Calculated properties

According to r2SCAN, Ra$_2$B$_2$O$_5$ (space group #2) has an elastic modulus c$_{44}$ of 22.6 GPa, an elastic modulus c$_{55}$ of 27.3 GPa, an elastic modulus c$_{66}$ of 26.2 GPa, an elastic modulus c$_{14}$ of -1.1 GPa, an elastic modulus c$_{15}$ of 2.4 GPa and an elastic modulus c$_{16}$ of 9.4 GPa.
At the r2SCAN level, orthorhombic PrCoAl₄ intermetallic (space group Pmma, #51) shows an elastic modulus c$_{44}$ of 87.4 GPa, an elastic modulus c$_{55}$ of 53.3 GPa and an elastic modulus c$_{66}$ of 93.5 GPa.